Task: estimate the r2SCAN result for carbon replacing arsenic next to antisite gallium on the arsenic sublattice in zinc-blende GaAs (F$\bar{4}$3m, #216) (charge +1, Cs symmetry, local vibrational mode: the 3rd highest of 3, mainly a stretch of Ga-C) (remark: the structure may be metastable in r2SCAN; the ground state's spin is unsure).
Answer: share of the mode's kinetic energy (on the defect's C) 0.94, share of the mode's kinetic energy (on a Ga 2.06 Å from the defect's C) 0.04 and angle of the motion from a ⟨111⟩ direction (for the defect's C) 9 degrees

Q: What does r2SCAN give for carbon replacing oxygen next to interstitial hydrogen in orthorhombic HfO$_2$ (Pca2$_1$, #29) (charge +1, at a 3-fold site of O, C1 symmetry, local vibrational mode: the 3rd highest of 4, a bend or wag of H across its bond to C)?
A: The share of the mode's kinetic energy (on the defect's H) is 0.54 and the share of the mode's kinetic energy (on the defect's C) is 0.41.

Q: What does r2SCAN give for P on N's site next to interstitial F in wurtzite GaN (P63mc) (charge +3, C1 symmetry, local vibrational mode: the highest of 5, mainly a stretch of N-P) (remark: the structure may be metastable in r2SCAN)?
A: The share of the mode's kinetic energy (on an N 1.71 Å from the defect's P) is 0.71, the share of the mode's kinetic energy (on the defect's P) is 0.21 and the angle of the motion from the c axis (for the defect's P) is 85 degrees.

Q: What does r2SCAN give for nitrogen replacing sulfur next to tantalum replacing tungsten in 2H-WS$_2$ (2H polytype, at the measured lattice, charge 0, Cs symmetry, local vibrational mode: the 4th highest of 4, mostly of atoms other than the defect's N, in a phonon gap)?
A: The share of the mode's kinetic energy (on a W 1.99 Å from the defect's N, the higher in share of 2 such) is 0.28, the share of the mode's kinetic energy (on a W 1.99 Å from the defect's N, the lower in share of 2 such) is 0.27 and the share of the mode's kinetic energy (on a Ta 2.03 Å from the defect's N) is 0.21.

Q: What does r2SCAN give for nitrogen replacing phosphorus next to oxygen replacing phosphorus in cubic InP (F$\bar{4}$3m, #216) (charge +1, Cs symmetry, local vibrational mode: the 2nd highest of 6) (remark: the structure may be metastable in r2SCAN)?
A: The share of the mode's kinetic energy (on the defect's N) is 0.94 and the angle of the motion from a ⟨110⟩ direction (for the defect's N) is 0 degrees.

Task: estimate the r2SCAN result for silver replacing zinc next to nitrogen replacing oxygen in wurtzite ZnO (P6$_3$mc, #186) (charge +2, C1 but nearly Cs symmetry, local vibrational mode: the only one, mainly a stretch of O-N).
Answer: share of the mode's kinetic energy (on the defect's N) 0.54, share of the mode's kinetic energy (on an O 1.27 Å from the defect's N) 0.46 and angle of the motion from the c axis (for the defect's N) 68 degrees

Q: What does r2SCAN give for beryllium replacing aluminum next to interstitial hydrogen in zinc-blende AlAs (F$\bar{4}$3m, #216) (charge 0, C3v symmetry, local vibrational mode: the 3rd highest of 5, a bend or wag of H across its bonds to As and Be, 2-fold degenerate) (remark: may lie within the host's longitudinal optical band)?
A: The share of the mode's kinetic energy (on the defect's H) is 0.45, the share of the mode's kinetic energy (on a nearby Al, the highest in share of 3 such) is 0.11, the share of the mode's kinetic energy (on a nearby Al, the 2nd highest in share of 3 such) is 0.10, the share of the mode's kinetic energy (on a nearby Al, the 3rd highest in share of 3 such) is 0.10, the share of the mode's kinetic energy (on the defect's Be) is 0.04 and the share of the mode's kinetic energy (on an As 1.52 Å from the defect's H) is 0.03.

Task: estimate the r2SCAN result for aluminum replacing yttrium next to a vacant oxygen site in cubic Y$_2$O$_3$ (charge +2, C1 symmetry, local vibrational mode: the 2nd highest of 3, mostly of atoms other than the defect's Al) (remark: the structure may be metastable in r2SCAN; may lie within the host's longitudinal optical band).
Answer: share of the mode's kinetic energy (on an O 1.83 Å from the defect's Al, the higher in share of 2 such) 0.49, share of the mode's kinetic energy (on an O 1.83 Å from the defect's Al, the lower in share of 2 such) 0.19, share of the mode's kinetic energy (on the defect's Al) 0.07, share of the mode's kinetic energy (on an O 1.82 Å from the defect's Al) 0.07, share of the mode's kinetic energy (on an O 1.86 Å from the defect's Al) 0.04 and share of the mode's kinetic energy (on a nearby O) 0.02